Formula, Case, Method, Remark, Result
non-crystalline In–Ga–Zn oxide with [In]:[Ga]:[Zn] = 1:2:1, "Ga atom (bonded to 5 O at 1.85 to 2.04 Å) (the lower in coupling of 2 such), defect-free quenched configuration #2", r2SCAN, such values missed their lab check; a learned potential made the glass, quadrupole interaction constant C_Q of the ⁷¹Ga nucleus -4.9 MHz; η (EFG) 0.79
non-crystalline In–Ga–Zn oxide with [In]:[Ga]:[Zn] = 2:2:1, "Ga atom (bonded to 4 O; 2.92 Å from the defect) at interstitial H (charge -1; as a hydroxyl; nearest metals Ga at 2.3 Å, In at 2.7 Å, Ga at 2.9 Å, In at 2.9 Å and Ga at 2.9 Å)", r2SCAN, "such values missed their lab check; a learned potential made the glass; metals trap two of the electrons, and in HSE06 such forms are almost never as stable as charge +1", quadrupole interaction constant C_Q of the ⁷¹Ga nucleus 12.6 MHz; η (EFG) 0.54
amorphous InGaZnO4 of low density (5.53 g/cm³), "Ga atom (bonded to 5 O; 3.26 Å from the defect) at an O vacancy (charge +2; the missing O was bonded to 3 In and 1 Ga; nearest metals Ga at 2.1 Å, In at 2.3 Å, In at 2.6 Å, In at 2.6 Å and Ga at 3.3 Å)", r2SCAN, "such values missed their lab check; a learned potential made the glass; includes a lasting rearrangement of the glass; the sign means little, as η is near 1", quadrupole interaction constant C_Q of the ⁷¹Ga nucleus 11.0 MHz; η (EFG) 0.91
amorphous ternary oxide containing indium and gallium in a mole ratio of 1 to 1, "Ga atom (neighbours O at 1.79, 1.84 and 1.85 Å; H at 1.60 Å; nearest metal Ga at 2.98 Å; 1.6 Å from the defect) at an O vacancy holding one H (charge +1; as H on metal; the missing O was bonded to 2 In and 1 Ga; nearest metals Ga at 1.7 Å, In at 2.1 Å, In at 2.8 Å, Ga at 3.1 Å and Ga at 3.2 Å)", HSE06 on r2SCAN geometries, such values missed their lab check; a learned potential made the glass, quadrupole interaction constant C_Q of the ⁷¹Ga nucleus 7.4 MHz; η (EFG) 0.51
amorphous ternary oxide containing gallium and zinc in a mole ratio of 5 to 1, "Ga atom (bonded to 4 O; 3.99 Å from the defect) at interstitial H (charge -1; as a hydroxyl; nearest metals Zn at 2.4 Å, Ga at 2.4 Å, Ga at 2.9 Å, Ga at 3.1 Å and Ga at 3.6 Å)", r2SCAN, "such values missed their lab check; a learned potential made the glass; metals trap two of the electrons, and in HSE06 such forms are almost never as stable as charge +1; includes a lasting rearrangement of the glass", quadrupole interaction constant C_Q of the ⁷¹Ga nucleus -18.6 MHz; η (EFG) 0.82
Ga₂O₃ in the amorphous state, "Ga atom (bonded to 5 O at 1.87 to 2.14 Å), defect-free quenched configuration #3", r2SCAN, such values missed their lab check; a learned potential made the glass, quadrupole interaction constant C_Q of the ⁷¹Ga nucleus -17.5 MHz; η (EFG) 0.34
amorphous In-Ga-Zn oxide (In:Ga:Zn = 1:3:2), "Ga atom (bonded to 4 O; 3.10 Å from the defect) at an O vacancy holding one H (charge -1; as H on metal; the missing O was bonded to 3 Ga; nearest metals Ga at 1.6 Å, Ga at 1.8 Å, Ga at 2.1 Å, Ga at 3.4 Å and Ga at 3.6 Å)", r2SCAN, "such values missed their lab check; a learned potential made the glass; metals trap two of the electrons, and in HSE06 such forms are almost never as stable as charge +1", quadrupole interaction constant C_Q of the ⁷¹Ga nucleus 10.7 MHz; η (EFG) 0.85
amorphous ternary oxide containing gallium and zinc in a mole ratio of 1 to 5, "Ga atom (neighbours O at 1.81, 1.84 and 1.91 Å; H at 1.59 Å; nearest metal Zn at 2.87 Å; 1.59 Å from the defect) at an O vacancy holding two H (charge 0; as two H on metals; the missing O was bonded to 2 Ga and 1 Zn; nearest metals Ga at 1.7 Å, Zn at 1.9 Å, Ga at 2.9 Å, Zn at 3.4 Å and Zn at 3.6 Å)", r2SCAN, such values missed their lab check; a learned potential made the glass; includes a lasting rearrangement of the glass, quadrupole interaction constant C_Q of the ⁷¹Ga nucleus 19.6 MHz; η (EFG) 0.23
amorphous In-Ga-Zn oxide (In:Ga:Zn = 1:1:2), "Ga atom (bonded to 4 O; 3.67 Å from the defect) at interstitial H (charge -1; as a hydroxyl; nearest metals Zn at 2.5 Å, Zn at 2.5 Å, Zn at 2.6 Å, Ga at 2.7 Å and In at 2.8 Å)", HSE06 on r2SCAN geometries, "such values missed their lab check; a learned potential made the glass; metals trap two of the electrons, and in HSE06 such forms are almost never as stable as charge +1; includes a lasting rearrangement of the glass", quadrupole interaction constant C_Q of the ⁷¹Ga nucleus -16.9 MHz
non-crystalline In–Ga–Zn oxide with [In]:[Ga]:[Zn] = 1:4:1, "Ga atom (neighbours O at 1.83, 1.86 and 1.92 Å; H at 1.55 Å; nearest metal Zn at 2.95 Å; 1.55 Å from the defect) at interstitial H (charge -1; as H on metal; nearest metals Ga at 1.6 Å, Ga at 2.9 Å, Ga at 3.1 Å, In at 3.2 Å and In at 3.2 Å)", LAK on r2SCAN geometries, such values missed their lab check; a learned potential made the glass; usually not the lowest form at this charge; includes a lasting rearrangement of the glass, quadrupole interaction constant C_Q of the ⁷¹Ga nucleus -22.4 MHz; η (EFG) 0.61
amorphous In-Ga-Zn oxide (In:Ga:Zn = 3:1:1), "Ga atom (bonded to 4 O; 2.91 Å from the defect) at an O vacancy holding two H (charge 0; as two H on metals; the missing O was bonded to 2 In and 2 Zn; nearest metals Zn at 1.9 Å, In at 2.2 Å, Zn at 2.5 Å, In at 2.5 Å and Zn at 3.0 Å)", HSE06 on r2SCAN geometries, such values missed their lab check; a learned potential made the glass, quadrupole interaction constant C_Q of the ⁷¹Ga nucleus -21.5 MHz
non-crystalline In–Ga–Zn oxide with [In]:[Ga]:[Zn] = 4:2:3, "Ga atom (bonded to 5 O at 1.83 to 2.17 Å), defect-free quenched configuration #2", HSE06 on r2SCAN geometries, such values missed their lab check; a learned potential made the glass, quadrupole interaction constant C_Q of the ⁷¹Ga nucleus 14.9 MHz
amorphous In-Ga-Zn oxide (In:Ga:Zn = 2:1:3), "Ga atom (bonded to 4 O at 1.80 to 1.86 Å), defect-free, quenched sample 1", LAK on r2SCAN geometries, such values missed their lab check; a learned potential made the glass, quadrupole interaction constant C_Q of the ⁷¹Ga nucleus -10.8 MHz
amorphous ternary oxide containing indium and gallium in a mole ratio of 1 to 5, "Ga atom (bonded to 6 O at 1.85 to 2.31 Å), defect-free quenched configuration #2", r2SCAN, such values missed their lab check; a learned potential made the glass, quadrupole interaction constant C_Q of the ⁷¹Ga nucleus 27.2 MHz; η (EFG) 0.68
non-crystalline In–Ga–Zn oxide with [In]:[Ga]:[Zn] = 5:1:3, "Ga atom (bonded to 4 O; 3.18 Å from the defect) at an O vacancy holding one H (charge +1; as H on metal; the missing O was bonded to 1 Ga and 2 Zn; nearest metals Ga at 1.9 Å, Zn at 2.0 Å, Zn at 2.3 Å, In at 3.0 Å and Ga at 3.4 Å)", HSE06 on r2SCAN geometries, such values missed their lab check; a learned potential made the glass, quadrupole interaction constant C_Q of the ⁷¹Ga nucleus -12.7 MHz
non-crystalline In–Ga–Zn oxide with [In]:[Ga]:[Zn] = 3:2:1, "Ga atom (neighbours O at 1.82, 1.85, 1.85 and 1.86 Å; nearest metal Ga at 2.90 Å; 2.41 Å from the defect) at interstitial H (charge +1; as a hydroxyl; nearest metals Ga at 2.4 Å, Zn at 2.5 Å, Ga at 3.1 Å, In at 3.2 Å and Zn at 3.7 Å)", LAK on r2SCAN geometries, such values missed their lab check; a learned potential made the glass, quadrupole interaction constant C_Q of the ⁷¹Ga nucleus 18.0 MHz; η (EFG) 0.40
non-crystalline In–Ga–Zn oxide with [In]:[Ga]:[Zn] = 1:3:6, "Ga atom (bonded to 4 O; 3.57 Å from the defect) at an O vacancy holding one H (charge +1; as H on metal; the missing O was bonded to 1 In, 1 Ga and 2 Zn; nearest metals Ga at 1.9 Å, Zn at 2.0 Å, Zn at 2.4 Å, In at 2.8 Å and Zn at 3.6 Å)", r2SCAN, such values missed their lab check; a learned potential made the glass, quadrupole interaction constant C_Q of the ⁷¹Ga nucleus 22.9 MHz; η (EFG) 0.58
amorphous ternary oxide containing indium and gallium in a mole ratio of 3 to 1, "Ga atom (with a share of the trapped electrons; neighbours O at 1.86, 1.89 and 1.90 Å; nearest metal In at 2.59 Å; 2.46 Å from the defect) at interstitial H (charge -1; as a hydroxyl; nearest metals Ga at 2.5 Å, In at 2.6 Å, In at 2.9 Å, Ga at 3.0 Å and In at 3.1 Å)", HSE06 on r2SCAN geometries, "such values missed their lab check; a learned potential made the glass; metals trap two of the electrons, and in HSE06 such forms are almost never as stable as charge +1", quadrupole interaction constant C_Q of the ⁷¹Ga nucleus -15.2 MHz; η (EFG) 0.64